| formula | symmetry | expt. | method | result |
|---|---|---|---|---|
| hexagonal CaSr$_{6}$H$_{12}$Br$_{2}$ | No. 174 | - | PBEsol | density 3.75 g/cm³ |
| orthorhombic diruthenium phosphide (Ru$_{2}$P) | No. 62 | density = 9.855 g/cm³ (x-ray) | r2SCAN | density 9.82 g/cm³; energy above competing phases 21 meV/atom; cohesive energy 5.77 eV/atom; states at Fermi level 0.67 per eV per atom |
| trigonal calcium iodide (CaI$_{2}$) | No. 164 | density = 4 g/cm³ (hexagonal), cohesive energy = 227.5 kcal/mol (298 K) | r2SCAN+rVV10 | density 4.05 g/cm³; energy above competing phases -704 meV/atom; cohesive energy 3.56 eV/atom |
| BaAuBi | P63/mmc | - | r2SCAN+rVV10 | density 9.33 g/cm³; energy above competing phases -93 meV/atom; cohesive energy 3.78 eV/atom; states at Fermi level 0.04 per eV per atom |
| monoclinic CoLaC$_{2}$ | No. 9 | - | r2SCAN | density 6.82 g/cm³; energy above competing phases -64 meV/atom; cohesive energy 6.28 eV/atom; states at Fermi level 0.08 per eV per atom |
| orthorhombic Na$_{5}$O$_{2}$Cl | No. 65 | - | r2SCAN+rVV10 | density 2.14 g/cm³; cohesive energy 3.08 eV/atom |
| tetragonal CdY$_{2}$H$_{2}$ | No. 139 | - | PBEsol | density 5.80 g/cm³; states at Fermi level 0.36 per eV per atom |
| rhombohedral GaScP$_{2}$ | No. 160 | - | r2SCAN | density 3.58 g/cm³; energy above competing phases 278 meV/atom; cohesive energy 4.24 eV/atom |